DFT results

r2SCAN gives GdBaCl5 (C2/c) a volume of 26.2 Å³/atom.